[HSE06 hybrid DFT] NaCu₂VSe₄ [#111]: calculated least direct gap = 1.87 eV
[HSE06 hybrid DFT] Li₂Ni₂TeO₆ [#8]: calculated least direct gap = 4.27 eV, density = 4.87 g/cm³
[HSE06 hybrid DFT] Ba₃MgSi₂O₈ [#164]: calculated least direct gap = 6.76 eV, density = 5.18 g/cm³, energy above competing phases = 16 meV/atom
[r2SCAN meta-GGA] chalcopyrite CaGeN₂: calculated least direct gap = 3.35 eV
[r²SCAN+rVV10] CrTiV₂O₆ [#146]: calculated least direct gap = 0.58 eV
[HSE06 hybrid DFT] TlI [I4/m]: calculated least direct gap = 3.25 eV; vs expt.: TlI (Cmcm): band gap 2.8 eV
[DFT (PBE)] CuZn2BS4 [I-42m]: calculated least direct gap = 2.07 eV
[HSE06 hybrid DFT] TiVO₄ [#30]: calculated least direct gap = 2.17 eV
[r2SCAN meta-GGA] WMoO6 [P1], no spin: calculated least direct gap = 2.60 eV
[r2SCAN meta-GGA] ArSi₃O₆ [#141]: calculated least direct gap = 6.43 eV
[HSEsol] Li₅Te₂Br [#160]: calculated least direct gap = 3.59 eV, density = 3.32 g/cm³, energy above competing phases = 51 meV/atom
[HSE06 hybrid DFT] tetragonal zirconium oxide sulfide [#129]: calculated least direct gap = 1.63 eV